Calculated properties

r2SCAN+SOC gives Nb3Rh (1 1 0) (Fm-3m) (t_film = 6.8 Å) a work function of 4.5 eV.
DFT-r2SCAN predicts that VPt6Pd (P4/mmm) has a density of states within about 0.4 eV of the Fermi level of 1.011 states/eV per atom.
vdW-DF gives Ca2Pd2Bi (0 1 0) (C2/c) (t_film = 5.6 Å) a work function of 3.2 eV.
GAM predicts that neutral V_Mo (next to 7 Ta and 1 W) in Ta5WMo6 (Immm) (24-atom supercell, referenced to the pure elements) (remark: doubtful: it includes the strain energy of another functional's geometry) has a formation energy of 5.3 eV.
DFT-PBEsol gives Cr2SbTe6 (11-20) (P-31m) (t_film = 10.5 Å) (remark: not the ground state) a mean distance to the nearest neighbour of 2.628 Å, a distance between the film's outermost nuclei of 9.447 Å and a shortest distance between two atoms of 2.530 Å.
DFT-r2SCAN gives In2CrTeO8 (0 1 0) (Cmmm) (t_film = 3.4 Å) a largest spin moment on one atom of 1.896 μB.
r2SCAN+SOC gives neutral V_Zn in BaSr2Zn (P4mm) (periodic cell with 32 atoms) a density of states within about 0.4 eV of the Fermi level of 1.046 states/eV per atom.
DFT-PBEsol gives a neutral Hf vacancy (site 4 of 4) in Hf8Al4CN3 (P-3m1) (48-atom cell, from the pure elements) a formation energy of 3.6 eV.